Computed values

Compound, System, Functional, Remark, "rms EPR linewidth ΔB_rms (whole pattern, In, Ga and H hyperfine structure) [mT]", "rms EPR linewidth ΔB_rms (whole pattern, In, Ga and H hyperfine structure, top-contributing nucleus left out) [mT]", Normalized participation ratio of the spin density (~170-atom cell)
amorphous form of InGaZnO4, "O vacancy (charge +1; the missing O was bonded to 1 In, 1 Ga and 2 Zn; nearest metals Ga at 1.9 Å, Zn at 2.2 Å, Zn at 2.3 Å, In at 2.4 Å and Zn at 3.3 Å)", r2SCAN meta-GGA, not checked against measurements; a learned potential made the glass; it may ionize in a larger cell; this form is never the stable one in HSE06, 69.6, 29.2, 0.049